Computed values

Cs2Y2PaS6 (C2/m) by HSE06 -> theoretical direct band gap 1.96 eV
CoC34O4 (R-3m) by HSE06 -> theoretical direct band gap 1.77 eV, theoretical band gap including spin-orbit coupling 1.74 eV
MnV(PO4)2(OH)2 (P-1) by HSE06 -> theoretical direct band gap 2.87 eV
RhAsS4 (C2/m) by HSE06 -> theoretical direct band gap 1.67 eV, theoretical band gap including spin-orbit coupling 1.42 eV
RbSrAs (P4/nmm) by HSE06 -> theoretical direct band gap 1.68 eV, theoretical band gap including spin-orbit coupling 1.53 eV
CsNpPuCl6 (P-31c) by r2SCAN+U -> theoretical direct band gap 0.67 eV, theoretical band gap including spin-orbit coupling 0.51 eV
KLi2AsBr6 (R-3) by HSE06 -> theoretical direct band gap 4.08 eV, theoretical band gap including spin-orbit coupling 3.89 eV
Cd3(BO3)2 (Pnnm) by HSE06 -> theoretical direct band gap 3.23 eV, theoretical band gap including spin-orbit coupling 3.23 eV